First-principles data

| crystal | method | remark | result |
|---|---|---|---|
| In0.25Ga0.75As0.3125Sb0.6875–InP heterointerface, strained to InP (001) | HSE06+SOC | - | valence band step from InP to In0.25Ga0.75As0.3125Sb0.6875 1.12 eV; calculated band gap of InP 1.38 eV |
| β-Al0.75Ga1.25O3/β-Al0.25In0.25Ga1.5O3 on β-Ga2O3(−201) | a dielectric-dependent hybrid+SOC | this method failed a lab check: barrier for holes | valence band step from β-Al0.25In0.25Ga1.5O3 to β-Al0.75Ga1.25O3 -0.223 eV |
| β-Al1.5In0.25Ga0.25O3/β-AlGaO3 on β-Ga2O3(001) | a dielectric-dependent hybrid+SOC | this method failed a lab check: barrier for holes | valence band step from β-AlGaO3 to β-Al1.5In0.25Ga0.25O3 -0.174 eV |
| In0.5625Al0.4375As0.9375P0.0625–ZnS1−xTex (x = 0.625) heterointerface, strained to InP (110) | HSE06+SOC | - | valence band step from ZnS0.375Te0.625 to In0.5625Al0.4375As0.9375P0.0625 0.123 eV; calculated band gap of In0.5625Al0.4375As0.9375P0.0625 1.34 eV; calculated band gap of ZnS0.375Te0.625 1.79 eV |
| GaN–AlxGa1−xN (x = 0.5625) heterointerface, strained to GaN (0001) | HSE06+SOC | this method failed a lab check: barrier for holes | valence band step from Al0.5625Ga0.4375N to GaN 0.346 eV |
| CdS0.25Se0.3125Te0.4375–GaSb heterointerface, strained to GaSb (110) | HSE06+SOC | - | valence band step from GaSb to CdS0.25Se0.3125Te0.4375 -1.05 eV; calculated band gap of CdS0.25Se0.3125Te0.4375 1.22 eV; calculated band gap of GaSb 0.593 eV |
| Ge–GaAs1−xPx (x = 0.125) heterointerface, strained to AlAs (110) | HSE06+SOC | - | valence band step from GaAs0.875P0.125 to Ge 0.614 eV; calculated band gap of Ge 0.670 eV; calculated band gap of GaAs0.875P0.125 1.34 eV |
| Ge/In0.3125Al0.6875As0.9375P0.0625 on GaAs(110) | HSE06+SOC | - | valence band step from In0.3125Al0.6875As0.9375P0.0625 to Ge 0.862 eV; calculated band gap of Ge 0.711 eV; calculated band gap of In0.3125Al0.6875As0.9375P0.0625 1.60 eV |
| Si1−xGex (x = 0.90625)–HgxZn1−xS (x = 0.3125) heterointerface, strained to GaAs (110) | HSE06+SOC | - | valence band step from Hg0.3125Zn0.6875S to Si0.09375Ge0.90625 1.60 eV; calculated band gap of Si0.09375Ge0.90625 0.745 eV; calculated band gap of Hg0.3125Zn0.6875S 1.91 eV |
| SrHfxTi1−xO3 (x = 0.5)–LaScO3 heterointerface, strained to BaSn0.5Ge0.5O3 (001) | a dielectric-dependent hybrid+SOC | - | valence band step from LaScO3 to SrHf0.5Ti0.5O3 -0.109 eV; calculated band gap of SrHf0.5Ti0.5O3 4.65 eV; calculated band gap of LaScO3 6.18 eV |
| β-AlxIn1−xGaO3 (x = 0.5)–β-Al0.25In0.25Ga1.5O3 heterointerface, strained to β-Ga2O3 (001) | a dielectric-dependent hybrid+SOC | this method failed a lab check: barrier for holes | valence band step from β-Al0.25In0.25Ga1.5O3 to β-Al0.5In0.5GaO3 0.193 eV |
| AlxGa1−xN (x = 0.375)–AlxGa1−xN (x = 0.0625) heterointerface, strained to ZnO (0001) | HSE06+SOC | this method failed a lab check: barrier for holes | valence band step from Al0.0625Ga0.9375N to Al0.375Ga0.625N -0.139 eV |
| β-In0.25Ga1.75O3/β-Al0.75In0.5Ga0.75O3 on β-Ga2O3(001) | a dielectric-dependent hybrid+SOC | this method failed a lab check: barrier for holes | valence band step from β-Al0.75In0.5Ga0.75O3 to β-In0.25Ga1.75O3 -0.102 eV |
| MgS1−xSex (x = 0.8125)–InAs1−xPx (x = 0.375) heterointerface, strained to InAs0.625P0.375 (110) | HSE06+SOC | - | valence band step from InAs0.625P0.375 to MgS0.1875Se0.8125 -1.66 eV; calculated band gap of MgS0.1875Se0.8125 3.36 eV; calculated band gap of InAs0.625P0.375 0.673 eV |
| InP1−xSbx (x = 0.0625)–CdS1−xTex (x = 0.125) heterointerface, strained to InP0.9375Sb0.0625 (110) | HSE06+SOC | - | valence band step from CdS0.875Te0.125 to InP0.9375Sb0.0625 0.642 eV; calculated band gap of InP0.9375Sb0.0625 1.11 eV; calculated band gap of CdS0.875Te0.125 1.65 eV |
| β-Al0.25In0.25Ga1.5O3/β-Al0.75In0.5Ga0.75O3 on β-Al0.25In0.25Ga1.5O3(010) | a dielectric-dependent hybrid+SOC | this method failed a lab check: barrier for holes | valence band step from β-Al0.75In0.5Ga0.75O3 to β-Al0.25In0.25Ga1.5O3 0.000103 eV |
| β-Ga2O3–β-AlxIn1−xGaO3 (x = 0.75) heterointerface, strained to β-Al0.5In0.5GaO3 (010) | a dielectric-dependent hybrid+SOC | this method failed a lab check: barrier for holes | valence band step from β-Al0.75In0.25GaO3 to β-Ga2O3 0.0283 eV |
| AlxGa1−xN (x = 0.9375)–AlxGa1−xN (x = 0.8125) heterointerface, strained to AlN (10−10) | HSE06+SOC | this method failed a lab check: barrier for holes | valence band step from Al0.8125Ga0.1875N to Al0.9375Ga0.0625N -0.104 eV |
| NaTaO3–LaAlO3 heterointerface, strained to Sr0.5Pb0.5GeO3 (001) | a dielectric-dependent hybrid+SOC | - | valence band step from LaAlO3 to NaTaO3 -0.319 eV; calculated band gap of NaTaO3 4.49 eV; calculated band gap of LaAlO3 5.58 eV |
| AlAs–ZnS1−xSex (x = 0.9375) heterointerface, strained to GaAs (110) | HSE06+SOC | - | valence band step from ZnS0.0625Se0.9375 to AlAs 0.538 eV; calculated band gap of AlAs 1.97 eV; calculated band gap of ZnS0.0625Se0.9375 2.33 eV |
| AlxGa1−xN (x = 0.1875)–AlxGa1−xN (x = 0.3125) heterointerface, strained to GaN (0001) | HSE06+SOC | this method failed a lab check: barrier for holes | valence band step from Al0.3125Ga0.6875N to Al0.1875Ga0.8125N 0.0820 eV |
| β-Ga2O3–β-(InxGa1−x)2O3 (x = 0.25) heterointerface, strained to β-AlIn0.5Ga0.5O3 (010) | a dielectric-dependent hybrid+SOC | this method failed a lab check: barrier for holes | valence band step from β-In0.5Ga1.5O3 to β-Ga2O3 -0.0432 eV |
| InP/Hg0.25Cd0.1875Mg0.5625S on InP(110) | HSE06+SOC | - | valence band step from Hg0.25Cd0.1875Mg0.5625S to InP 1.13 eV; calculated band gap of InP 1.38 eV; calculated band gap of Hg0.25Cd0.1875Mg0.5625S 2.39 eV |
| LaAlxSc1−xO3 (x = 0.5)–KxNa1−xTaO3 (x = 0.5) heterointerface, strained to BaSn0.25Ti0.75O3 (001) | a dielectric-dependent hybrid+SOC | - | valence band step from K0.5Na0.5TaO3 to LaAl0.5Sc0.5O3 -0.00307 eV; calculated band gap of LaAl0.5Sc0.5O3 6.21 eV; calculated band gap of K0.5Na0.5TaO3 3.78 eV |